First-principles data

Crystal & Case & Method & Remark & Energy of the substituent in layer 2 relative to layer 8 (negative if favourable) [eV] & Segregation energy from the eighth atomic layer to the fourth atomic layer (between the dimer rows) (negative if favourable) [eV] & Segregation energy from the eighth atomic layer to the fourth atomic layer (under a dimer row) (negative if favourable) [eV] & Segregation energy from layer 8 to layer 6, negative if favorable [eV] \\
\hline
H-covered 3C-SiC(001) 2×1 surface & neutral B atom on C's site, 1.52 nm² supercell & r2SCAN+rVV10 & this method missed its lab check; a carrier lies partly on the slab's underside & -0.47 & 0.01 & 0.17 & 0.13 \\